{"compound": "Pb(111) on LaScO3(001) (orthorhombic perovskite structure)", "method": "r2SCAN+rVV10 with HSE06 band edges", "n-type Schottky barrier height [eV]": 2.41}